[PET-OMAD-S+D3(BJ) (machine-learned potential)] InGa3Te3S (space group P3m1): energy of formation = -0.33 eV per atom